Formula & Symmetry & Case & Theory & Remark & Magnetic moment [μB/atom] \\
\hline
Hf$_2$Co$_6$B (hafnium cobalt boride) & #225 & - & PBEsol+SOC & - & 0.26 \\
monoclinic FeAsO4 & P21/c & (001) surface, 11.0 Å film & PBEsol & not the ground state & 0.72 \\
LaCu$_2$O$_4$ (lanthanum copper oxide) & #88 & - & BLYP & doubtful: the run may have ended in a false, metastable or unconverged electronic or spin state & 0.00 \\
U$_2$TlSe$_6$ (uranium thallium selenide) & #71 & (100) slab, 7.8 Å thick film & LDA & - & 0.45 \\
LaFeF6 & Fm-3m & - & PBEsol & - & 0.62 \\
Co$_4$Fe$_4$SiGe$_3$ & #6 & - & PBEsol & - & 0.82 \\
Mg4VO5 & I4/m & (001) surface, 6.4 Å film & HSE06 & not the ground state & 0.30 \\
Rb$_2$NaMnO$_4$ (rubidium sodium manganese oxide) & #11 & (010) slab, 11.9 Å thick film & HSEsol & - & 0.25 \\
InCrO3 & Pnma & (001) surface, 7.7 Å film & LDA+U & not the ground state & 0.60 \\
Pt-Ag-Cu compound Pt$_3$AgCu$_8$ & - & thin (001)-oriented layer, around 13 Å thick, {111} surface in the parent cubic setting, substitutional Co on the outermost Cu sites & HSE06 & - & 0.39 \\
Mo-Co-Pt compound MoCo$_2$Pt & #119 & (100) slab, 5.5 Å thick film & PBEsol & - & 0.57 \\
Fe-Co compound Fe$_3$Co$_4$ & - & thin (001)-oriented layer, around 10 Å thick, {100} surface in the parent cubic setting, substitutional Mn on the outermost Co sites & HSE06 & - & 2.96 \\
elpasolite FeNaCs$_2$Cl$_6$(110) & - & 14.5 Å thick film & r²SCAN & - & 0.50 \\
Fe-Pd-Ni compound Fe$_3$Pd$_2$Ni$_2$ & #2 & - & PBEsol & - & 1.45 \\
Fe-Ni compound Fe$_7$Ni$_3$ & #12 & (100) slab, 6.3 Å thick film & r²SCAN & - & 2.23 \\
Fe$_5$Co$_4$Ge (iron cobalt germanide) & #12 & (100) slab, 17.2 Å thick film & PBEsol & - & 1.86 \\
Nb$_2$VSe$_4$ (niobium vanadium selenide) & #12 & (010) slab, 5.2 Å thick film & r²SCAN & not the ground state; doubtful & 0.11 \\
Hf-Nb-Fe compound Hf$_5$NbFe$_4$ & #123 & (110) slab, 6.6 Å thick film & r²SCAN & - & 0.37 \\
Nb-Co-Ni compound Nb$_2$CoNi$_3$ & #194 & - & r²SCAN & - & 0.49 \\
Fe$_6$Co$_2$N (iron cobalt nitride) & #139 & - & PBEsol & - & 1.84 \\
PrFe$_2$Si$_2$ (praseodymium iron silicide) & #139 & (101) slab, 3.6 Å thick film & r²SCAN & - & 0.23 \\
SrNiF$_4$ (strontium nickel fluoride) & - & thin (010)-oriented layer, thickness t ≈ 7 Å (ordered-cell indices), Br substitution at the outermost F sites & PBEsol & - & 0.33 \\
La$_2$CoPtO$_6$ (lanthanum cobalt platinum oxide) & #14 & - & PBEsol+SOC & - & 0.30 \\
MoCo3Ni4 & I4/mmm & (100) surface, 3.5 Å film & PBEsol & doubtful & 0.43 \\
Ti-Ag-Ga compound TiAg$_2$Ga & #123 & - & PBEsol & - & 0.23 \\
hcp Ni(10-11) & - & 5.6 Å thick film & vdW-DF2 & - & 0.70 \\
Ca2RuRhO6 & C2/m & (110) surface, 11.9 Å film & PBEsol & - & 0.06 \\
OsO$_2$Cl$_2$ & #139 & two-dimensional structure, 2-layer stack & HISS & doubtful & 0.22 \\
CoMgLiNaF$_6$ & #146 & - & HSE06 & - & 0.30 \\
CuTa2O6 & P-1 & (100) surface, 14.6 Å film & r²SCAN & not the ground state & 0.11 \\
La$_3$FeC$_3$ (lanthanum iron carbide) & #63 & - & HSE03 & - & 0.25 \\
Cr$_2$PdTe$_6$ (chromium palladium telluride) & #162 & two-dimensional structure, 2-layer stack & vdW-DF-C09 & - & 0.58 \\